Simulation summary

With HSE06 (partly with r2SCAN force constants) + T-matrix and Boltzmann transport, we obtain for Co_i in 3C-silicon carbide in F-43m (charge +1, 2 unpaired electrons, no free-carrier scattering, 1e20 defects/cm³) (remark: the same calculation in r2SCAN missed its lab check on dopants that give free carriers; the defect's scattering is probably a little low; leaves out scattering by the defect's spin or reorientation; may not be converged in the phonon mesh; from a small supercell, whose images affect the defect strongly) a lattice thermal conductivity at 300 K (free paths limited by boundaries to 20 nm) of 29.8 W/(m K), a lattice thermal conductivity at 300 K (free paths limited by boundaries to 100 nm) of 63.1 W/(m K) and a lattice thermal conductivity at 300 K (free paths limited by boundaries to 1000 nm) of 101 W/(m K).